Computed values

Crystal & Symmetry & Method & Formation energy from the elements [eV/atom] \\
\hline
Hf3NbB8 & P6/mmm & PET-OMAD-S (machine-learned potential) & -0.99 \\
Zn$_2$Ca$_3$SrN$_4$ & Amm2, no. 38 & DFT (PBEsol) & -0.75 \\